HfO2 in Pca21, Sc on Hf's site, net spin 1 μB at charge 0 and 0 μB at charge -1 / DFT-HSE06 (remark: the same atoms are lower as another defect; such values missed their lab check) / ħω_eff, charge state q = 0, along the 0/-1 configuration coordinate 28 meV / ΔE$_{rel}$ at q = -1, initial geometry q = 0 1.29 eV / S$_{HR}$ in charge state -1, from the geometry of charge state 0 35 / ħω_eff, charge state q = -1, along the 0/-1 configuration coordinate 32 meV / emission FWHM at 0 K for electron capture in charge state 0 0.55 eV
N$_2$H$_4$ adsorbate on the (110) face of fluorinated rutile SnO$_2$, 4.7 terminal F/nm² and 4.7 bridging F/nm², adsorbed without dissociation, 0.78/nm² / r²SCAN+rVV10 (remark: not checked against measurements; depends on the slab's thickness) / electronic adsorption energy ΔE$_{ads}$, exothermic negative -1.56 eV
gas-phase DEA channel AlF$_3$(py) + e⁻ → F⁻ + AlF$_2$(py), py: pyridine / CCSD(T)//ωB97X-D3(BJ) (remark: not checked against measurements) / thermochemical threshold at 0 K 3.86 eV
hydrogen interstitial defect in amorphous In-Si-Zn oxide of metal composition In:Si:Zn = 3:1:2, N = 145 atoms, sample 1, E$_F$ − E$_{CBM}$ = 0, with respect to ½H$_2$ / HSE06 (relaxed in HSE06) (remark: a learned potential made the glass; the activation energy is too high, to judge by measurements on In-Ga-Zn oxides) / ΔE$_f$(min) + ΔE$_m$(long-range) for charge state +1 0.25 eV
Ga-for-Ru substitution in amorphous Ru$_{46}$W$_{28}$N$_{26}$, site average / DFT-r2SCAN (remark: not checked against measurements; a learned potential made the glass; only 2 sites gave a value; sites were chosen for an easy hop of the host's atom) / dopant–vacancy pair binding energy, adjacent Ru vacancy, positive if attractive 0.29 eV
orthorhombic antimony triselenide, copper substituting for antimony, Wyckoff 4c, CN = 5 (Se), d$_{avg}$ = 2.84 Å / DD-RSH-CAM (remark: this charge state isn't settled) / shortest Cu–Se bond length, q = +3 2.54 angstrom / off-center displacement of Cu (charge state +3) 1.76 angstrom / shortest Cu–Se bond length, q = +2 2.48 angstrom / off-center displacement of Cu (charge state +2) 1.76 angstrom / shortest Cu–Se bond length, q = -1 2.49 angstrom / off-center displacement of Cu (charge state -1) 0.49 angstrom
wurtzite AlN in P63mc, Sc on Al's site next to Ti on Al's site, charge 0, spin 1/2, about Cs symmetry, nucleus: Al with 4 N at 1.88 to 1.91 Å, 3.02 Å from the atom with the most spin / PBEsol on HSE06 geometries (remark: the sign means little, as η is near 1) / ²⁷Al quadrupolar coupling constant -2.12 MHz
Al2O3 on GaN(0001), N atom (bonded to 3 Ga at 1.92 to 1.93 Å; 2.2 Å from the defect's centre; 6.1 Å into the GaN from the interface at the N face (000-1) of GaN) (the higher in binding energy of 2 such) at a Ga vacancy (charge -1; spin moment 2 μB; 6.1 Å into the GaN from the interface at the Ga face (0001) of GaN) in a stack / DFT-HSE06 (remark: one small model of the interface; the glass has partly ordered) / ground-state intrinsic atomic orbital charge q$_{IAO}$ of N -0.58 e
monoclinic zirconium dioxide, nitrogen substituting for oxygen next to magnesium substituting for zirconium, charge +3, at a 3-fold site of O, C1 symmetry, local vibrational mode: the 3rd highest of 3 / RPBE at r²SCAN's lattice (remark: its lab check passed, but had no case like this) / vibrational frequency in the harmonic approximation 829 cm⁻¹
a-BN (sp²), reaction B-N + HCl → B-Cl + H-N of one molecule with one B-N bond, for one representative 1.47 Å B–N bond, attacked B coordinated by 3 N, leaving N by 3 B, at 110° and 122° to the breaking bond / r²SCAN on r²SCAN+rVV10 geometries (remark: the same calculation in r2SCAN+rVV10 missed its lab check on reaction energies; the glass is a bond-switching model; the molecule splits at another bond first) / ΔE$_{rxn}$ (vs. free molecule + empty glass, negative = favourable) 0.22 eV
HfO$_2$/SiO$_2$ gate stack on Si$_{0.75}$Ge$_{0.25}$(001) biaxially strained to Si, O atom (bonded to 2 Si at 1.61 to 1.65 Å with an angle of 138°; 4.7 Å from the defect's centre; 1.0 Å into the amorphous SiO2 from the Si0.75Ge0.25/SiO2 interface at the channel's upper face) at an O vacancy with added 2 F (charge 0; 0.2 Å into the Si0.75Ge0.25 from the Si0.75Ge0.25/SiO2 interface at the channel's upper face) in a stack / r²SCAN ΔSCF on HSE06 geometries (remark: atoms' shifts narrowly missed their lab check; one small model of the interface; the alloy is an ordered stand-in) / O 1s chemical shift relative to the same atom in the absence of the defect -0.24 eV
trimolybdenum silicide in Pm-3n, yttrium substituting for silicon / PBEsol on r²SCAN geometries (remark: not checked against measurements) / solution energy of Y relative to bulk Y and bulk Si 4.48 eV
NiF2(110), top Ni atom (originally bonded to 5 F) carrying 1 Br (the surface has 1 F fewer), 1.20 nm² cell / r²SCAN+rVV10 (remark: a state may be metastable) / Bader charge of the Ni atom 1.36 e / outward displacement of the Ni atom 0.02 angstrom / shortest nickel–surface bond length 1.95 angstrom / number of bonds still linking the Ni atom to the surface 4
first transition state in the aqueous cleavage of the Si-O bond of SiF3-OTi(OH)3 (a cluster model of a silicate of Ti) by water, 3 further explicit waters, in pure water, associative path; at this point: Si-O forms and H transfer / B3LYP-D4/C-PCM / distance between the central Si and the leaving O 1.617 angstrom / imag. freq. (abs. value) 577 cm⁻¹ / d(Si–O) of the forming bond 1.892 angstrom / forming bond–leaving group bond angle 89 deg
SiO2 on the polar faces of 4H-SiC, Si atom (bonded to 3 O at 1.60 to 1.65 Å and 1 Cl at 2.01 Å; bonded to the added Cl; 4.6 Å into the amorphous SiO2 from the interface at the Si face (0001) of 4H-SiC) at a Si dangling bond (backed by three O) with added Cl (charge 0; 5.0 Å into the amorphous SiO2 from the interface at the Si face (0001) of 4H-SiC) in a stack / PBEsol ΔSCF on HSE06 geometries (remark: atoms' shifts narrowly missed their lab check; one small model of the interface; the frozen core made Si's shifts 12% too large in test molecules) / Si 2p chemical shift relative to the same atom in the absence of the defect 0.66 eV / initial-state contribution to the Si 2p core-level shift relative to the same atom without the defect 0.79 eV / core-hole screening contribution to the Si 2p shift with respect to the same atom in the absence of the defect -0.13 eV
α-cristobalite SiO2(101) with 4.9 Si-H per nm², O atom (in HO2; bonded to O, and to Si of the surface) of reacted O3 (split into OH (with H from the slab, on Si) and HO2 (with H from the slab, on Si)), coverage 0.61 per nm² / r²SCAN ΔSCF on r²SCAN+rVV10 geometries (remark: not checked against measurements; other products may be lower) / O 1s initial-state shift vs O bound to O in gaseous O$_3$ -1.83 eV